DFT results

crystal; symmetry; functional; remark; result
Ba₂Ca₂Ni₁₃ intermetallic; R3̄m; r2SCAN; -; "mean surface energy of the equilibrium morphology 0.30 J/m²; surface area fraction of the dominant form on the equilibrium crystal shape 83 %; flatness of the equilibrium crystal shape 9.31; elongation ratio of the Wulff shape 1; equilibrium morphology sphericity 0.46"
Ba₄Sb₆O₁₉; I23; r2SCAN; with most of the surface rearranged; "mean surface energy of the equilibrium morphology 1.25 J/m²; flatness of the equilibrium crystal shape 1; elongation ratio of the Wulff shape 1; equilibrium morphology sphericity 0.97; 5 nm particle formation energy -2.003 eV per atom"
tantalum silicide TaSi₂; Cmcm; r2SCAN; -; "mean surface energy of the equilibrium morphology 0.98 J/m²; surface area fraction of the dominant form on the equilibrium crystal shape 77 %; flatness of the equilibrium crystal shape 1.01; elongation ratio of the Wulff shape 1.06; equilibrium morphology sphericity 0.89; 5 nm particle formation energy -0.128 eV per atom"
ZnTlKB₂O₅; P1̄; r2SCAN; -; "mean surface energy of the equilibrium morphology 0.23 J/m²; surface area fraction of the dominant form on the equilibrium crystal shape 60 %; flatness of the equilibrium crystal shape 2.37; elongation ratio of the Wulff shape 2; equilibrium morphology sphericity 0.66; 5 nm particle formation energy -2.037 eV per atom"
LaK₂Sb₄O₁₂Cl; R3̄; r2SCAN+rVV10; -; "mean surface energy of the equilibrium morphology 0.57 J/m²; surface area fraction of the dominant form on the equilibrium crystal shape 55 %; flatness of the equilibrium crystal shape 3.4; elongation ratio of the Wulff shape 1; equilibrium morphology sphericity 0.74; 5 nm particle formation energy -1.937 eV per atom"
TlB₄O₆; R3̄; r2SCAN; -; "mean surface energy of the equilibrium morphology 0.17 J/m²; surface area fraction of the dominant form on the equilibrium crystal shape 66 %; flatness of the equilibrium crystal shape 3.38; elongation ratio of the Wulff shape 1; equilibrium morphology sphericity 0.64; 5 nm particle formation energy -2.216 eV per atom"
SrCu₂B₂O₆; I4̄2m; r2SCAN; -; "mean surface energy of the equilibrium morphology 0.57 J/m²; surface area fraction of the dominant form on the equilibrium crystal shape 92 %; flatness of the equilibrium crystal shape 1.92; elongation ratio of the Wulff shape 1; equilibrium morphology sphericity 0.79; 5 nm particle formation energy -2.039 eV per atom"
BaThB₂O₆; R3̄; r2SCAN; with most of the surface rearranged; "mean surface energy of the equilibrium morphology 0.62 J/m²; surface area fraction of the dominant form on the equilibrium crystal shape 65 %; flatness of the equilibrium crystal shape 1.06; elongation ratio of the Wulff shape 1; equilibrium morphology sphericity 0.90; 5 nm particle formation energy -3.164 eV per atom"